First-principles data

trigonal MgZn5Se2Te4 (space group P3m1, no. 156), (0001)-plane biaxial strain: -2.4%
functional: r2SCAN
theoretical band gap E_g: 1.15 eV